Computed values

Q: What does r²SCAN give for La2FeAlO6 in P4/mmm?
A: The Fermi-level density of states is 0.082 states/eV per atom and the DOS spin polarization near EF is -44.24 %.

Q: What does GGA-PBE give for RbYV2O6 in P4/mmm?
A: The Fermi-level density of states is 0.308 states/eV per atom, the DOS spin polarization near EF is 75.78 % and the max. atomic spin moment ms is 0.749 Bohr magnetons.

Q: What does GGA-PBE give for In2Ga2Sb3P in R3m (+2% biaxial strain in the (0001) plane)?
A: The Fermi-level density of states is 0.112 states/eV per atom, the strain energy per atom is 6.247 meV per atom and the average in-plane stress (σxx + σyy)/2 (tensile > 0) is 1.619 GPa.

Task: estimate the PBE+D3+SOC result for In2SbBi in P4mm (at 6 GPa).
Answer: Fermi-level density of states 0.356 states/eV per atom and Fermi velocity averaged over the Fermi surface 6.063 10⁵ m/s

Q: What does LAK give for Re2NiSn in Ama2?
A: The Fermi-level density of states is 0.633 states/eV per atom.

Task: estimate the r²SCAN result for WMn in Pm-3m (remark: doubtful).
Answer: Fermi-level density of states 1.057 states/eV per atom and Fermi velocity averaged over the Fermi surface 3.979 10⁵ m/s

Task: estimate the LDA result for ditantalum silicide in I4/mcm (+2% biaxial strain in the (100) plane, other dimensions held).
Answer: Fermi-level density of states 0.543 states/eV per atom, strain energy per atom 19.45 meV per atom and average in-plane stress (σxx + σyy)/2 (tensile > 0) 9.555 GPa

Q: What does GGA-PBEsol give for Zr2CN in P4/mmm?
A: The Fermi-level density of states is 0.246 states/eV per atom and the Fermi velocity averaged over the Fermi surface is 8.092 10⁵ m/s.